According to MACE-MPA-0 (machine-learned potential), AlTa₆Ge [Pm-3] has an atomic volume of 17.0 Å^3/atom.
According to r2SCAN+rVV10, SrGe₂BrCl₅ [Cm] has an electron effective mass m* of 0.72 mₑ.
According to GLLB-SC, SnSi₅ [I-4m2] has a harmonic average of the effective mass of holes over crystal directions of 0.204 mₑ.
At the PET-OMAD-S (machine-learned potential) level, In₂B₄As₃N₃ [P3m1] shows an atomic volume of 12.3 Å^3/atom.